Simulation summary

the gas-phase abstraction Ir(acac)(cod) + H → Ir(cyclo[CH2CH2CHCHCH2CHCHCH])(acac) + H2 (acac: acetylacetonate, cod: 1,5-cyclooctadiene) was studied in ωB97X-D3(BJ), where its C–H interatomic distance for the bond that reacts in the first reactant equals 1.10 Å, its C-H Mayer BO (reacting bond, reactant 1) equals 0.94, its Hirshfeld charge of Ir in the first reactant equals 0.20 e and its Hirshfeld charge of the reaction-site C atom in the first reactant equals -0.07 e. Within r²SCAN, As-doped Si (Fd-3m, 2.3×10²⁰ cm⁻³, 0.463 at.% substitutional As) (neutral dopants in a periodic supercell, undoped r2SCAN lattice parameters, without SOC) (remark: not checked against measurements) is found to have an rms electron–defect scattering matrix element of the dopant multiplied by supercell volume Ω, for q = 0.39 Å⁻¹ at 0.00 eV from the conduction band edge of 43 eV Å³.